formula  symmetry  system  method  remark  result
YSc₂Pt₆Pd₃  C2/m  -  r2SCAN meta-GGA  -  electronic DOS in a window of about ±0.4 eV centered on the Fermi energy 0.660 states/eV per atom; highest zone-center phonon frequency of the computed cell 225.4 cm^-1; enthalpy of mixing ΔH_mix from the P4/mmm end members YPt₂Pd and ScPt₂Pd 10.15 meV/atom
Hf₃ZrC₄  P6̄m2  -  PET-MAD-S 1.6 (machine-learned potential)  -  ΔH_f -0.89 eV atom⁻¹
Sr₂SnO₄  Cmce  -  r2SCAN meta-GGA  -  unit-cell parameter a 5.717 Å; b lattice parameter 12.54 Å; c-axis length 5.807 Å; calculated density 5.713 g/cm³; mean nearest-neighbour distance 2.155 Å; mean separation ⟨d⟩ between tin and its 6 closest neighbors 2.052 Å
FeIr₇  Fm3̄m  under 20 GPa  DFT-LDA  not the ground state  net magnetic moment μ 0.00 Bohr magnetons per atom
Ga₂NP  P4̄m2  -  r2SCAN meta-GGA  doubtful  total (electronic + ionic) dielectric constant 12.7
BaGeAs2O8  C2/m  -0.5% biaxial strain in the (001) plane  DFT (PBEsol)  -  lowest optical-branch frequency at the BZ center (negative for an imaginary mode) 55.48 cm^-1
MgZn₃Se₃Te  P3m1  +1% (112̄0) biaxial strain, out-of-plane dimension fixed  HSE06 hybrid DFT  -  calculated E_gap 1.42 eV
MgAg₂SnSe₄  I4̄2m  biaxially strained by +0.5% in the (100) plane  HSE06 hybrid DFT  -  lowest optical-branch frequency at the BZ center (negative for an imaginary mode) 38.23 cm^-1
Sn₄Zn₂SeTe₅  P3m1  -  DFT (PBEsol)  -  ΔH_f -0.25 eV atom⁻¹
Y₄AsSb₃  Cmmm  -  PET-MAD-S 1.6 (machine-learned potential)  -  volume per atom 28.5 Å^3/atom
PtCu₂Al₄  Cmmm  -  r2SCAN meta-GGA  -  calculated density 7.023 g/cm³; mean nearest-neighbour distance 2.519 Å; unit-cell parameter a 6.065 Å; b lattice parameter 8.181 Å; c-axis length 4.099 Å; average Pt-site bond length (12 nearest neighbors) 2.684 Å
SrAg₂GaGe  Imm2  -  DFT (PBEsol)  -  isotropic aggregate V_P 3.748 km/s; v_t (polycrystal) 1.831 km/s; Debye temperature Θ_D from the average sound velocity 221.4 K
HgZn2SeTe2  P3m1  -  HSE06 hybrid DFT  -  calculated E_gap 0.49 eV
SnHfO₄  Pmmm  lattice fixed to that of SnGeO₄  HSE06 hybrid DFT  -  calculated E_gap 5.32 eV
Cd₂Pb₂ZnSe₅  R3m  -  r2SCAN meta-GGA  -  ΔH_f -0.62 eV atom⁻¹
CaC2-II  C2/c  -  HSE06 hybrid DFT  -  calculated E_gap 3.23 eV